Simulation summary

Task: estimate the transition-state theory on optB88-vdW//r2SCAN+rVV10 result for PH3 adsorbed on amorphous SiO2 after drying, with exposed, strained Si and a free OH coverage of 1.4 per nm² (in-plane cell area 1.45 nm²) (remark: not checked against measurements; one patch of a glass that a learned potential made; the slab has a lower form).
Answer: activation energy of non-dissociative desorption at 250 °C (Arrhenius) 0.54 eV, base-10 logarithm of the rate constant for desorption of the intact molecule in s⁻¹ at 150 °C 9.1, base-10 logarithm of the rate constant for desorption of the intact molecule in s⁻¹ at 250 °C 10.3, base-10 logarithm of the rate constant for desorption of the intact molecule in s⁻¹ at 350 °C 11.2 and base-10 logarithm of the rate constant for desorption of the intact molecule in s⁻¹ at 450 °C 11.7